Simulation summary

- CN3Nb3Ta [Pmm2], ε_[001] = +0.5%, uniaxial: PBE theoretical band gap 0.0 eV
- H2ScV [Pmmm], in the ScNbH2 lattice: LDA theoretical band gap 0.0 eV